ordered Hf0.5Zr0.5O2 (Pc, no. 7), Mg on the Hf site adjacent to Sc on the Hf site, polar orthorhombic phase, alternating Hf/Zr (001) layers, charge state -1 by DFT (r2SCAN) (remark: such values missed their lab check, which had only other elements) → Zr 3d EB(defective) − EB(pristine) in the initial-state picture for an atom 2.9 Å from the defect centre -0.38 eV, Zr 3d EB(defective) − EB(pristine) in the initial-state picture for an atom 4.7 Å from the defect centre -0.23 eV